Computed values

[r2SCAN+U+rVV10 shifted to the HSE06 gap] Tl2MnFeCl6 in C2/m: refractive index at 589 nm nearly normal to the ab plane = 2.04, b-axis refractive index at 589 nm = 2.05, refractive index at 589 nm in a direction 10° from the a axis = 2.06
[r²SCAN] orthorhombic GeO₂ in Fddd, No. 70: enthalpy of formation = -1.69 eV per atom [experiment: GeO2 (phase not stated): formation enthalpy = -551 kJ/mol (298 K)]